Calculations on the (001) surface plane of stishovite (SiO2) (8.0 Å film) with PBE (remark: doubtful: it includes the strain energy of another functional's geometry) yield a surface energy σ of 2.40 J/m2. Measurements on SiO2 (amorphous) find a mean surface energy of 0.26 J/m² (296 K, total surface energy (enthalpy), heat of solution).
Calculations on the (101) surface plane of CuAl2-type Ta2Ni (7.7 Å film) with PBE yield a surface energy σ of 2.70 J/m2.
With PET-OMat-S (machine-learned potential), we obtain for the (0001) surface of hcp Tc (P63/mmc) (17.6 Å film) a surface energy σ of 2.16 J/m2.
Calculations on the (001) surface plane of sanmartinite (ZnWO4) (5.0 Å film) with MACE-MPA-0 (machine-learned potential) yield a surface energy σ of 0.72 J/m2.